First-principles data

1. AlSe (space group R-3m): PET-OMat-S+D3(BJ) (machine-learned potential) Voigt–Reuss–Hill shear modulus 17.85 GPa, modulus of elasticity (Hill average) 44.39 GPa, ν_VRH 0.243
2. NaLiMn2Cl6 (space group R3): SevenNet-0 (machine-learned potential) Voigt–Reuss–Hill shear modulus 9.42 GPa, modulus of elasticity (Hill average) 24.64 GPa, Γ-point frequency of the computational cell's topmost phonon branch 235.3 1/cm, E_mix (ref. NaMnCl3 and LiMnCl3, both R-3) 2.720 meV per atom, ν_VRH 0.308, polycrystalline longitudinal sound velocity 3.623 km/s
3. LaYbSe3 (space group Cmcm): r²SCAN Voigt–Reuss–Hill shear modulus 32.86 GPa, modulus of elasticity (Hill average) 84.95 GPa, ν_VRH 0.293, polycrystalline longitudinal sound velocity 4.063 km/s, polycrystalline shear wave velocity 2.200 km/s, ΘD (elastic) 244.1 K
4. Be3Mn4Si3O12Se (space group P-43n): PET-OMat-S (machine-learned potential) (remark: not the ground state) Voigt–Reuss–Hill shear modulus 40.92 GPa, modulus of elasticity (Hill average) 109.4 GPa, single-crystal elastic constant C11 154.3 GPa, single-crystal elastic constant C12 89.96 GPa, single-crystal elastic constant C44 48.04 GPa, ν_VRH 0.336
5. In4PAsSb2 (space group Amm2): r²SCAN Voigt–Reuss–Hill shear modulus 25.41 GPa, modulus of elasticity (Hill average) 65.43 GPa, ν_VRH 0.287, calculated Vickers hardness (empirical relation) 3.837 GPa, polycrystalline longitudinal sound velocity 3.968 km/s, polycrystalline shear wave velocity 2.167 km/s
6. Li2MgZrSe4 (space group P2/m): MACE-MPA-0 (machine-learned potential) Voigt–Reuss–Hill shear modulus 26.60 GPa, modulus of elasticity (Hill average) 66.47 GPa, Γ-point frequency of the computational cell's topmost phonon branch 296.1 1/cm, ν_VRH 0.249, polycrystalline longitudinal sound velocity 4.249 km/s, polycrystalline shear wave velocity 2.456 km/s
7. La2YSb2 (space group P4/mbm): PET-OMAD-S (machine-learned potential) Voigt–Reuss–Hill shear modulus 23.73 GPa, modulus of elasticity (Hill average) 62.32 GPa, single-crystal elastic constant C11 76.99 GPa, single-crystal elastic constant C12 42.74 GPa, single-crystal elastic constant C13 47.05 GPa, single-crystal elastic constant C33 72.50 GPa
8. Mg6Sn2O (space group P-3m1): SevenNet-l3i5 (machine-learned potential) Voigt–Reuss–Hill shear modulus 17.21 GPa, modulus of elasticity (Hill average) 47.46 GPa, single-crystal elastic constant C11 87.95 GPa, single-crystal elastic constant C12 52.49 GPa, single-crystal elastic constant C13 55.59 GPa, single-crystal elastic constant C33 82.74 GPa
9. Zn5SSe4 (space group I-4): r²SCAN Voigt–Reuss–Hill shear modulus 31.88 GPa, modulus of elasticity (Hill average) 82.77 GPa, single-crystal elastic constant C11 103.4 GPa, single-crystal elastic constant C12 46.42 GPa, single-crystal elastic constant C13 55.19 GPa, single-crystal elastic constant C33 94.53 GPa
10. MgZn2HgSe2Te2 (space group Pm): MACE-MPA-0 (machine-learned potential) Voigt–Reuss–Hill shear modulus 17.16 GPa, modulus of elasticity (Hill average) 45.31 GPa, Γ-point frequency of the computational cell's topmost phonon branch 257.6 1/cm, E_mix (ref. Zn3HgSe2Te2 and Mg3HgSe2Te2, both Amm2) 10.96 meV per atom, ν_VRH 0.320, polycrystalline longitudinal sound velocity 3.462 km/s
11. CrVO4-type InVO4: GGA-PBEsol Voigt–Reuss–Hill shear modulus 41.62 GPa, modulus of elasticity (Hill average) 106.8 GPa, ν_VRH 0.282, polycrystalline longitudinal sound velocity 5.419 km/s, polycrystalline shear wave velocity 2.984 km/s, ΘD (elastic) 414.8 K
12. Cd8MgSnS2Te4Se4 (space group P2/m): PET-OMat-S (machine-learned potential) Voigt–Reuss–Hill shear modulus 23.28 GPa, modulus of elasticity (Hill average) 59.65 GPa, Γ-point frequency of the computational cell's topmost phonon branch 216.9 1/cm, ν_VRH 0.281, polycrystalline longitudinal sound velocity 3.485 km/s, polycrystalline shear wave velocity 1.923 km/s
13. SnPt3Te8 (space group P-3m1): MACE-MPA-0 (machine-learned potential) Voigt–Reuss–Hill shear modulus 25.03 GPa, modulus of elasticity (Hill average) 64.83 GPa, single-crystal elastic constant C11 122.1 GPa, single-crystal elastic constant C12 44.47 GPa, single-crystal elastic constant C13 39.85 GPa, single-crystal elastic constant C33 46.41 GPa
14. FrZnBi (space group P-6m2): PET-MAD-S 1.6 (machine-learned potential) Voigt–Reuss–Hill shear modulus 12.68 GPa, modulus of elasticity (Hill average) 31.79 GPa, single-crystal elastic constant C11 49.45 GPa, single-crystal elastic constant C12 15.07 GPa, single-crystal elastic constant C13 8.80 GPa, single-crystal elastic constant C33 34.17 GPa
15. PtNi2Cu3 (space group Cm): MACE-MPA-0 (machine-learned potential) Voigt–Reuss–Hill shear modulus 65.39 GPa, modulus of elasticity (Hill average) 173.3 GPa, ν_VRH 0.325, polycrystalline longitudinal sound velocity 4.733 km/s, polycrystalline shear wave velocity 2.408 km/s, ΘD (elastic) 347.6 K
16. AlInV2O8 (space group C2/m): GGA-PBEsol Voigt–Reuss–Hill shear modulus 54.59 GPa, modulus of elasticity (Hill average) 137.8 GPa, Γ-point frequency of the computational cell's topmost phonon branch 965.5 1/cm, E_mix (ref. InVO4 and AlVO4, both Cmcm) -4.376 meV per atom, ν_VRH 0.263, polycrystalline longitudinal sound velocity 6.326 km/s
17. Sc4TeSe3 (space group Pm-3m): PET-OMat-S (machine-learned potential) Voigt–Reuss–Hill shear modulus 27.11 GPa, modulus of elasticity (Hill average) 72.44 GPa, Γ-point frequency of the computational cell's topmost phonon branch 270.5 1/cm, ν_VRH 0.336, polycrystalline longitudinal sound velocity 4.621 km/s, polycrystalline shear wave velocity 2.296 km/s
18. Na2MgCoF6 (space group R3): HSE Voigt–Reuss–Hill shear modulus 35.40 GPa, modulus of elasticity (Hill average) 91.84 GPa, single-crystal elastic constant C11 131.6 GPa, single-crystal elastic constant C12 59.24 GPa, single-crystal elastic constant C13 52.37 GPa, single-crystal elastic constant C33 97.21 GPa
19. Na2CrO4 (space group I-42m): GGA-PBEsol Voigt–Reuss–Hill shear modulus 7.37 GPa, modulus of elasticity (Hill average) 20.29 GPa, single-crystal elastic constant C11 41.26 GPa, single-crystal elastic constant C12 22.00 GPa, single-crystal elastic constant C13 23.03 GPa
20. V2WSiGe5 (space group P1): MACE-MPA-0 (machine-learned potential) Voigt–Reuss–Hill shear modulus 118.5 GPa, modulus of elasticity (Hill average) 289.7 GPa, Γ-point frequency of the computational cell's topmost phonon branch 332.5 1/cm, E_mix (ref. V2WSi6 and V2WGe6, both C222) 15.54 meV per atom, ν_VRH 0.222, polycrystalline longitudinal sound velocity 6.205 km/s
21. Fr2TlAlF6 (space group Fm-3m): PET-MAD-S 1.6 (machine-learned potential) Voigt–Reuss–Hill shear modulus 16.43 GPa, modulus of elasticity (Hill average) 43.26 GPa, single-crystal elastic constant C11 66.14 GPa, single-crystal elastic constant C12 25.78 GPa, single-crystal elastic constant C44 14.32 GPa, ν_VRH 0.316
22. Hf2Ir2CoNiAl2 (space group P-4m2): PET-OMat-S (machine-learned potential) Voigt–Reuss–Hill shear modulus 51.15 GPa, modulus of elasticity (Hill average) 140.6 GPa, single-crystal elastic constant C11 273.8 GPa, single-crystal elastic constant C12 116.7 GPa, single-crystal elastic constant C13 168.6 GPa, single-crystal elastic constant C33 221.6 GPa
23. Hf2WAlGa2 (space group C2/m): MACE-MPA-0 (machine-learned potential) Voigt–Reuss–Hill shear modulus 79.99 GPa, modulus of elasticity (Hill average) 207.2 GPa, Γ-point frequency of the computational cell's topmost phonon branch 315.8 1/cm, E_mix (ref. Hf2WAl3 and Hf2WGa3, both R-3m) -14.97 meV per atom, ν_VRH 0.295, polycrystalline longitudinal sound velocity 4.887 km/s
24. Y5Bi4Te (space group I4/m): PET-OMat-S (machine-learned potential) Voigt–Reuss–Hill shear modulus 28.60 GPa, modulus of elasticity (Hill average) 72.45 GPa, single-crystal elastic constant C11 112.6 GPa, single-crystal elastic constant C12 27.72 GPa, single-crystal elastic constant C13 14.22 GPa, single-crystal elastic constant C33 128.1 GPa
25. chalcopyrite ZnGeP2: GGA-PBEsol Voigt–Reuss–Hill shear modulus 51.30 GPa, modulus of elasticity (Hill average) 127.7 GPa, single-crystal elastic constant C11 130.6 GPa, single-crystal elastic constant C12 59.08 GPa, single-crystal elastic constant C13 60.18 GPa, single-crystal elastic constant C33 130.2 GPa
26. Y8Cu5AuZn2 (space group I4/mmm): MACE-MPA-0 (machine-learned potential) Voigt–Reuss–Hill shear modulus 34.43 GPa, modulus of elasticity (Hill average) 88.46 GPa, Γ-point frequency of the computational cell's topmost phonon branch 144.2 1/cm, E_mix (ref. Y4Au3Zn and Y4Cu3Zn, both P4/mmm) 1.778 meV per atom, ν_VRH 0.285, polycrystalline longitudinal sound velocity 4.231 km/s
27. monoclinic V6C5 (space group C2/m): PET-MAD-S 1.6 (machine-learned potential) Voigt–Reuss–Hill shear modulus 143.9 GPa, modulus of elasticity (Hill average) 352.4 GPa, ν_VRH 0.224, polycrystalline longitudinal sound velocity 8.468 km/s, polycrystalline shear wave velocity 5.048 km/s, ΘD (elastic) 778.0 K
28. NbV2C2 (space group R-3m): SevenNet-0 (machine-learned potential) Voigt–Reuss–Hill shear modulus 78.40 GPa, modulus of elasticity (Hill average) 211.2 GPa, single-crystal elastic constant C11 336.7 GPa, single-crystal elastic constant C12 156.4 GPa, single-crystal elastic constant C13 185.2 GPa, single-crystal elastic constant C33 344.4 GPa
29. La4Cd2Zn2SbP3O4 (space group Fmm2): MACE-MPA-0 (machine-learned potential) Voigt–Reuss–Hill shear modulus 31.85 GPa, modulus of elasticity (Hill average) 82.91 GPa, Γ-point frequency of the computational cell's topmost phonon branch 479.6 1/cm, E_mix (ref. La2CdZnSb2O2 and La2CdZnP2O2, both P-4m2) 11.73 meV per atom, ν_VRH 0.301, polycrystalline longitudinal sound velocity 4.249 km/s
30. Sn3SiGe (space group Imm2): PET-OMAD-S (machine-learned potential) Voigt–Reuss–Hill shear modulus 22.52 GPa, modulus of elasticity (Hill average) 58.70 GPa, Γ-point frequency of the computational cell's topmost phonon branch 386.8 1/cm, E_mix (ref. Sn3Si2 and Sn3Ge2, both Imm2) -0.158 meV per atom, ν_VRH 0.304, calculated Vickers hardness (empirical relation) 3.400 GPa
31. Ag3PtAu4Al8 (space group P1): PET-OMat-S (machine-learned potential) Voigt–Reuss–Hill shear modulus 26.90 GPa, modulus of elasticity (Hill average) 73.82 GPa, Γ-point frequency of the computational cell's topmost phonon branch 328.6 1/cm, ν_VRH 0.372, polycrystalline longitudinal sound velocity 3.803 km/s, polycrystalline shear wave velocity 1.717 km/s
32. Rb3K2CuAsP (space group R3m): HSE Voigt–Reuss–Hill shear modulus 8.69 GPa, modulus of elasticity (Hill average) 22.56 GPa, E_mix (ref. Rb3K2CuP2 and Rb3K2CuAs2, both R-3m) 0.080 meV per atom, ν_VRH 0.299, polycrystalline longitudinal sound velocity 3.062 km/s, polycrystalline shear wave velocity 1.640 km/s